DFT results

crystal & symmetry & system & functional & remark & result \\
\hline
W(110) (clean surface) & - & adsorbed product of the step SiMe3(NMe2) → SiMe3* + NMe2*, adsorption density 0.88 nm⁻² & r²SCAN on r²SCAN+rVV10 geometries & the product may have lower forms & work function after adsorption 3.65 eV \\
Si & - & substitutional Co, charge -2, spin 3/2, about Td symmetry, nucleus: Si with 1 Co at 2.31 Å and 3 Si at 2.34 to 2.35 Å, 2.31 Å from the atom with the most spin, mean of 4 alike & PBEsol on HSE06 geometries & sensitive to the k-mesh & ∫(ρ↑ − ρ↓) dV over the atom's Voronoi cell 0.117 electrons \\
gas-phase dissociative electron attachment e⁻ + InH(OtBu) → In(OtBu)⁻ + H & - & - & ωB97M-V//ωB97X-D3(BJ) & not checked against measurements & thermochemical reaction threshold ΔE(0 K) 0.78 eV \\
gaseous CoC4O4 in the saturated vapor over solid Co2(CO)8 & - & 4 formula units per primitive cell of the P21/m molecular crystal & r²SCAN+rVV10//rev-vdW-DF2 & the same calculation in rev-vdW-DF2 missed its lab check on differences between like compounds; melting and decomposition are ignored & molar fraction at a saturation vapour pressure of 1 Torr 1.8e-06 \\
aqueous half-reaction [RuF(OH)(H2O)4]²⁺ + e⁻ ⇌ [RuF(OH)(H2O)4]⁺ & - & - & r²SCAN-D4/SMD//B3LYP-D4 with 12 explicit outer waters & the method's mean absolute error on like measurements is 0.30 V & standard reduction potential on the SHE scale 0.57 V \\
hydroxylated α-Al2O3(0001) with a bridging OH density of 15.3 nm⁻² & - & band of the O-H stretch of hydrogen-bonded OH bonded to two Al (one mode per cell) at the reacting site after the step O-H* + MoOCl4 → O-MoOCl3* + HCl, 1.4 nm² per periodic cell & r²SCAN+rVV10 & such values missed their lab check in r2SCAN+rVV10; the product may have lower forms; rough for a hydrogen-bonded group & anharmonic vibrational frequency in the Morse approximation 3512 1/cm \\
interstitial Cl in amorphous In-Ga-Zn oxide (In:Ga:Zn = 1:1:2) & - & at a site where it rests at charge -1 as a chloride ion, with Cl bonded to Ga at 2.61 Å, In at 2.62 Å, In at 2.70 Å, Fermi level at the conduction band minimum, against ½Cl2 & HISS & a learned potential made the glass; not checked against measurements; one site in one model & formation energy of the defect in the -1 charge state -1.37 eV \\
Ni substituting for Al at the Σ5 (310)[001] symmetric tilt grain boundary in CsCl-type NiAl & - & one antisite atom per 0.78 nm² & RPBE & not checked against measurements & minimum segregation energy over all sites, relative to a substitutional site in bulk NiAl (negative if bound) -0.56 eV \\
hexagonal BN & - & W atom occupying a B lattice site & DD-RSH-CAM & spin-orbit coupling matters here, and is left out; less sure for a partly filled d or f shell & transition level ε(-/2-) measured from the VBM 6.20 eV; transition level ε(-/2-) measured down from the CBM 0.53 eV \\
decomposition of chemisorbed or physisorbed CH3CCHCCH2 to surface-bound CH2CCHCCH2 and H on Al/Rh-terminated RhAl(110) & - & - & RPBE//rev-vdW-DF2 & not checked against measurements & ΔEr (each adsorbed species calculated separately) -0.01 eV \\
gas-phase reaction Ga(allyl)3 → Ga(allyl)2 + allyl & - & - & PBE0-D3(BJ) & not checked against measurements & bond dissociation energy at 298 K (as an enthalpy) 224.0 kJ mol⁻¹; reaction entropy change at 298 K, 1 bar 175 J/(mol K) \\
elementary step OH* → H* + O* on the Si-terminated (011) facet of IrSi (indexed in the cell with b < a < c) & - & - & optB88-vdW//rev-vdW-DF2 & the same calculation in rev-vdW-DF2 missed its lab check & energy barrier for the surface reaction from the adsorbed initial state 1.46 eV \\
amorphous indium gallium zinc oxide with an atomic ratio of In:Ga:Zn = 2:1:3 & - & In atom (bonded to 5 O and 1 H; to 6 O without the defect; 2.11 Å from the defect) at an O vacancy holding one H (charge -1; as H on metal; the missing O was bonded to 2 In and 1 Zn; nearest metals Zn at 1.8 Å, In at 2.1 Å, In at 2.3 Å, In at 3.3 Å and In at 3.4 Å) & r²SCAN & such values missed their lab check, which had only other elements; a learned potential made the glass; metals trap two of the electrons, and in HSE06 such forms are almost never as stable as charge +1; includes a lasting rearrangement of the glass & indium-115 quadrupolar coupling C_Q 282 MHz; quadrupole asymmetry parameter η 0.78 \\
Zn3Y & Pnma & r2SCAN-relaxed structure, b < a < c & HSE06 + Boltzmann transport with a constant mean free path & the same calculation in r2SCAN missed its lab check & Hall carrier concentration nH at 295 K (from the magnitude of the mean RH) 2.17 ×10²² cm⁻³; Hall mobility at 295 K divided by the mean free path in nm 1.63 cm2/V·s \\
Hf3As2 & Pnma & crystal structure from r²SCAN, cell edges b, c, a in order of increasing length & LAK & - & ballistic-limit conductance per cross-sectional area, current crossing the (111) plane 0.224 ×10¹⁵ S/m² \\
Nb2N & P-31m & migration of the H interstitial, quantum tunneling not included, direction of highest diffusivity, lying in the (001) plane, H2 pressure of 1 bar, extrapolated from the dilute limit neglecting compound formation & RPBE + harmonic transition-state theory on rescaled r²SCAN geometries and vibrations & not checked against measurements; reaching this path from the most stable site may cost more & log₁₀ of the permeability Φ (atoms m⁻¹ s⁻¹) at 100 °C 9.8; log₁₀ of the permeability Φ (atoms m⁻¹ s⁻¹) at 400 °C 13.8; log₁₀ of the permeability Φ (atoms m⁻¹ s⁻¹) at 800 °C 15.6 \\
the gas-phase dissociation SnH3(NHtBu)⁻ → SnH3 + NHtBu⁻ & - & - & ωB97M-V//ωB97X-D3(BJ) & not checked against measurements; the ion is at best metastable & E_diss at 0 K 1.84 eV \\
β-Ga2O3 & C2/m & C on O's site, charge +1, spin 1/2, on the O site with 3 Ga at a mean 1.87 Å, about Cs symmetry, nucleus: Ga with 3 O at 1.83 to 1.91 Å and 1 C at 1.97 Å, 1.97 Å from the atom with the most spin, mean of 2 alike & DD-PBE0 on HSE06 geometries & this charge is never the stable one & nuclear quadrupole coupling constant (NQCC) of gallium-69 -33.4 MHz; ∫(ρ↑ − ρ↓) dV over the atom's Voronoi cell 0.016 electrons \\
antipolar o-Hf0.5Zr0.5O2 (Pbca) with 9.38% Mg cation substitution compensated by 4.69% vacancies on the O sublattice & - & zero stress, one Zr15Hf14Mg3O61 special quasirandom structure (SQS) & r²SCAN & not checked against measurements & short lattice constant of the pseudocubic cell 5.040 Å; intermediate axis length of the pseudocubic unit cell 5.094 Å; pseudocubic long-axis length 5.192 Å \\
Ir(c-C(CH2)CHCHCHCH)* → Ir* + c-C(CH2)CHCHCHCH* on Ir(111) & - & - & rev-vdW-DF2 & this method missed its lab check & energy barrier for the surface reaction from the adsorbed initial state 1.01 eV \\
α-quartz SiO2 & P3221 & C on Si's site next to interstitial O, charge +1, C1 symmetry, local vibrational mode: the highest of 2 & r²SCAN & its lab check passed, but had no case like this & harmonic vibrational frequency 1525 1/cm; harmonic frequency with ¹³C substituted for ¹²C at the defect C atom 1486 1/cm; harmonic wavenumber after ¹⁶O → ¹⁸O isotopic substitution of one oxygen atom 1.28 Å from the defect's carbon 1508 1/cm \\
gas-phase reaction AlMe2(NEtMe) → AlMe2(NHMe) + C2H4 & - & - & ωB97M(2)//PBE0-D3(BJ) & not checked against measurements & 298 K reaction enthalpy 77.6 kJ mol⁻¹ \\
oxygen vacancy (V_O) in low-density amorphous InGaZnO4 (ρ = 5.24 g/cm³) & - & structure 4, 168 atoms per cell & HISS & a learned potential made the glass; not checked against measurements & long-range diffusion barrier relative to the most stable site, q = +2 2.18 eV \\
hcp Ru(0001) / ~10 Å melt-quenched TiN / hcp Ru(0001) junction & - & lowest-energy of 3 small samples, layers listed bottom to top, close-packed rows parallel & r²SCAN & this method missed its lab check; a learned potential made the glass & minimum rigid work of separation over all cuts 4.15 J/m²; relaxed separation work at the cut weakest under rigid separation 2.00 J/m²; rigid W_sep of the interface between lower Ru and TiN 4.62 J/m²; unrelaxed Wad, TiN/upper Ru 4.15 J/m² \\
bare Al(111) & - & Cl atom (bonded to Hf, and to Al of the surface; one of 2 alike) of intact adsorbed HfCl4, coverage 0.91 per nm² & PBEsol ΔSCF on r²SCAN+rVV10 geometries & its lab check passed, but had no case like this & EB(Cl 2p3/2) (EF = 0, calibrated to one experimental line) 199.06 eV \\
AlN & P63mc & recoiling N atom, wurtzite structure, bonded to 4 Al, 192-atom cell at 0 K, kicked along [0.45 -1 0.55 0.56], 32° from pointing at a bonded neighbour, on a line that passes 1.0 Å from the Al atom 1.6 Å ahead, one trajectory after a recoil of 22.6 eV & r²SCAN & not checked against measurements & trajectory's peak potential energy above that of the defect-free crystal 18.91 eV \\
amorphous In-Ga-O with In:Ga = 1:1 & - & Ga atom (bonded to 4 O; 3.60 Å from the defect) at an O vacancy holding one H (charge +1; as H on metal; the missing O was bonded to 2 In and 1 Ga; nearest metals Ga at 1.7 Å, In at 2.1 Å, In at 2.8 Å, Ga at 3.1 Å and Ga at 3.2 Å) & r²SCAN & not checked against measurements; a learned potential made the glass; without the cell's charged background, about 0.2 eV higher per unit of positive charge; with the core hole its sign may differ & initial-state Ga 1s core-level binding energy shift relative to the Ga average in the defect-free film -0.01 eV; initial-state ΔBE(Ga 1s) vs. the same atom without the defect 0.03 eV \\
removal of CO from gaseous Mn(CO)5 to leave Mn(CO)4 & - & - & B2GP-PLYP-D3(BJ)//ωB97X-D3(BJ) & not checked against measurements; the double hybrid and the other functionals disagree; a ground state's spin is unsure; spin-contaminated & bond dissociation energy (BDE) at 0 K 2.77 eV \\
bare Cu(111) slab & - & reaction Si(nPr)(OMe)3 → C6H15O3Si* + H* (by C-H scission; Si(nPr)(OMe)3 = trimethoxy(propyl)silane), in-plane cell area 1.48 nm² & RPBE//r²SCAN+rVV10 & r2SCAN+rVV10 missed its lab check on barriers & energy barrier with respect to the adsorbed state 1.78 eV; TS energy relative to separated reactants 2.54 eV \\
the gas-phase oxidative addition MoCl4 + H2O → MoH(OH)Cl4 & - & - & ωB97X-D3(BJ) & - & entropy of activation at 298 K and 1 bar (singlet pathway, from separated reactants) -153.2 J/(mol K); zero-point energy of the singlet transition state relative to the separated reactants 1.1 kJ mol⁻¹ \\
an adlayer of atomic Mo on Si-terminated hexagonal MoSi2(10-11) & - & 1.07 nm² cell & optB88-vdW//rev-vdW-DF2 & not checked against measurements; the surface itself rearranges; lies above a mixture of thinner and denser layers in rev-vdW-DF2 & average formation energy per adsorbate at a coverage of 3.7 nm⁻², relative to bulk Mo 0.83 eV; average formation energy per adsorbate at a coverage of 5.6 nm⁻², relative to bulk Mo 0.76 eV \\
fcc Cu(111) / 11 atomic planes of Ta-terminated WC-type TaN(0001) / fcc Cu(111) junction & - & bottom-to-top order, 4:3:4 commensurate interface supercell (surface cells per layer), max. strain 0.4%, layer-to-layer twist of close-packed rows 30°, then 30°, top and bottom electrodes aligned & r²SCAN & this method missed its lab check; an idealized interface; it has moments that may be an artifact & interfacial adhesion energy of the top Cu on TaN 3.85 J/m² \\